[r²SCAN] Zr2Mn3Ni (R-3m, No. 166): largest atomic moment = 3.23 μB, magnetisation = 0.90 T, size of the spin polarisation at Fermi level = 14 %, lead of parallel spins over the best other order = 37 meV per magnetic atom